{"compound": "model 2 of the a-SiO2/a-InGaZnO4 interface with a nearby O vacancy and added H", "system": "within non-crystalline InGaZnO4, 1.3 Å from interface no. 2", "method": "HSE06", "remark": "one site in one model; a lower structure may be missing; the passivant doesn't stay bonded at the defect; its depth differs with its charge; not checked against measurements", "binding energy (positive if bound) relative to interstitial H 5.0 Å into the amorphous InGaZnO4 (Fermi level at the VBM of amorphous InGaZnO4) [eV]": 0.86, "binding energy (positive if bound) relative to interstitial H 5.0 Å into the amorphous InGaZnO4 (Fermi level at the CBM of amorphous InGaZnO4) [eV]": 0.86}